crystal & system & functional & remark & result \\
\hline
glassy In$_2$O$_3$ & In atom (bonded to 5 O; 3.93 Å from the defect) at interstitial H (charge +1; as a hydroxyl; nearest metals In at 2.4 Å, In at 2.4 Å, In at 2.8 Å, In at 2.9 Å and In at 3.3 Å) & r²SCAN & such values missed their lab check, which had only other elements; a learned potential made the glass & nuclear quadrupole interaction constant C_Q(¹¹⁵In) 210 MHz; EFG tensor asymmetry 0.26 \\
amorphous indium-gallium oxide (1:1 In:Ga) & In atom (bonded to 6 O; 3.69 Å from the defect) at interstitial H (charge -1; as H on metal; nearest metals Ga at 1.5 Å, In at 1.9 Å, In at 3.1 Å, Ga at 3.2 Å and Ga at 3.2 Å) & r²SCAN & such values missed their lab check, which had only other elements; a learned potential made the glass; usually not the lowest form at this charge; the sign means little, as η is near 1 & nuclear quadrupole interaction constant C_Q(¹¹⁵In) -201 MHz; EFG tensor asymmetry 0.91 \\
amorphous In-Ga-Zn oxide (In:Ga:Zn = 1:1:2) & In atom (bonded to 5 O at 2.05 to 2.18 Å), defect-free, quenched sample 2 & LAK on r2SCAN geometries & such values missed their lab check, which had only other elements; a learned potential made the glass & nuclear quadrupole interaction constant C_Q(¹¹⁵In) 327 MHz \\
amorphous In-Ga-Zn oxide (In:Ga:Zn = 2:1:3) & In atom (bonded to 6 O at 2.11 to 2.46 Å), defect-free, quenched sample 1 & HSE06 on r2SCAN geometries & such values missed their lab check, which had only other elements; a learned potential made the glass & nuclear quadrupole interaction constant C_Q(¹¹⁵In) -142 MHz \\